According to LDA, substitutional barium on the yttrium site (15-fold site) in Si3Y5 (space group P63/mcm, no. 193) (1 of 20 replaced) (remark: doubtful: it includes the strain energy of another functional's geometry) has a ΔE_sub of 1.57 eV. According to r2SCAN+rVV10, NiPt2Y3 (space group P21/m, no. 11) (remark: doubtful: it includes the strain energy of another functional's geometry) has an E_f of -1.02 eV atom⁻¹. At the PBEsol level, Sn substituting for Si (site 5 of 5) in HfCo2NiSi5 (space group P3m1) (1 in 20) shows a ΔE_sub of 1.07 eV. At the PBEsol level, a neutral nitrogen interstitial in CHf3N4Zr2 (space group C2/m, no. 12) (supercell of 30 atoms) shows a largest displacement of a host atom of 0.573 angstrom.